Simulation summary

r²SCAN run on Sc₅AsSe₄ in No. 71 finished: phonon-limited resistivity at 300 K along the best direction in r2SCAN, with any correction for spin-orbit coupling = 35.06 μΩ cm, product of density and phonon-limited resistivity at 300 K = 182.7 μΩ cm g/cm³
r²SCAN run on Ti₆ON₂ in No. 136, spin-orbit: if heavy finished: phonon-limited resistivity at 300 K along the best direction in r2SCAN, with any correction for spin-orbit coupling = 18.46 μΩ cm, ratio of the highest to the lowest resistivity by direction in r2SCAN, with any correction for spin-orbit coupling = 3.20, phonon-limited resistivity at 77 K by Ziman's formula in r2SCAN, with any correction for spin-orbit coupling = 2.51 μΩ cm, rise of the phonon-limited resistivity with temperature at 300 K in r2SCAN, with any correction for spin-orbit coupling = 0.443 % per K, Drude lifetime of the electrons at 300 K in r2SCAN, with any correction for spin-orbit coupling = 13.5 fs, plasma energy in r2SCAN, with any correction for spin-orbit coupling = 3.26 eV
r²SCAN run on BaPd2Al in Pmmn finished: phonon-limited resistivity at 300 K along the best direction in r2SCAN, with any correction for spin-orbit coupling = 10.30 μΩ cm
r²SCAN run on Ti₆Al₂H in No. 225 finished: phonon-limited resistivity at 300 K along the best direction in r2SCAN, with any correction for spin-orbit coupling = 62.15 μΩ cm